Calculated properties

Sc₅Ga₇O₁₈ (P31m, No. 157) / DFT-HSE06 / computed least direct gap 4.82 eV
ThCu₄Al₈ (I4/mmm, No. 139) / DFT-r2SCAN / computed band gap 0.00 eV